Calculated properties

Formula & Symmetry & Case & experiment & Method & Remark & Result \\
\hline
trigonal W2Ta & P-3m1, trigonal & - & - & EAM (force field) & - & frequency of the lowest Γ-point optical mode (negative values denote imaginary frequencies) 112.4 1/cm \\
GaS & P63mc & - & GaS (hexagonal (lamellar), P63/mmc): density = 3.86 g/cm³ & PBE+D3(BJ) & - & lattice parameter along the a axis 3.591 Å; unit cell dimension c 30.82 Å; mass density 3.928 g/cm³; avg. NN distance rNN 2.341 Å; shortest interatomic distance involving Ga 2.341 Å \\
monoclinic ordered Si1.5Ge0.5C & Cc, monoclinic & +2.4% biaxial strain in the (001) plane & - & DFT (r2SCAN) & - & volume 14 Å³/atom \\
BaPbZr2O6 & P4/mmm & -0.5% biaxial strain in the (001) plane & - & DFT (LDA) & doubtful & directional harmonic mean hole mass ⟨1/mh*⟩⁻¹ 1.481 m0 \\
FeSi-type OsSi & P213 & - & - & DFT (PBE) & doubtful & directional harmonic mean hole mass ⟨1/mh*⟩⁻¹ 1.189 m0 \\
TaNbMo2S8 & Imm2 & -1% biaxial strain in the (010) plane & - & rev-vdW-DF2 & - & volume 18 Å³/atom \\
rhombohedral Li2Cd2NP & R3m, rhombohedral & - & - & DFT (PBEsol) & - & electronic density of states near the Fermi level (within about 0.2 eV) 0.057 states/eV per atom \\
PbBr2 & P42/mnm & - & - & LAK & - & directional harmonic mean hole mass ⟨1/mh*⟩⁻¹ 1.298 m0 \\